Q: What does rev-vdW-DF2 give for AlI2 on the γ-TiAl(110) surface terminated by Al?
A: The shortest bond from adsorbate Al to surface Ti is 2.58 Å, the shortest bond from adsorbate Al to surface Al is 2.85 Å, the shortest bond from adsorbate I to surface Al is 2.96 Å and the Al-I bond length within the adsorbate is 2.67 Å.

Task: estimate the rev-vdW-DF2 result for Al(CH3CH(CH2)CH3)F2 adsorbed at the (110) face of Al3Ti with Al termination.
Answer: shortest bond from adsorbate Al to surface Ti 2.85 Å, shortest bond from adsorbate Al to surface Al 2.85 Å, shortest bond from adsorbate F to surface Al 1.88 Å, Al-C bond length within the adsorbate 1.98 Å, longest C-C bond length within the adsorbate 1.54 Å and Al-F bond length within the adsorbate 1.87 Å